DFT results

- half-monolayer (2×1) phase of O in triply coordinated sites on Mo(110), surface Mo atom (bonded to O and 10 Mo, and to O and C of the adsorbate; 1.2 Å below the adsorbate-free surface's top heavy atom; one of 2 alike) beside intact adsorbed RuCpEt(CO)2, coverage 0.89 per nm²: RPBE ΔSCF on r²SCAN+rVV10 geometries (remark: its lab check passed, but had no case like this) BE(Mo 3d5/2) relative to the Fermi edge with single-line experimental calibration 228.14 eV, E<sub>B</sub>(Mo 3d5/2) − E<sub>B</sub>(substrate Mo 3d5/2) 0.24 eV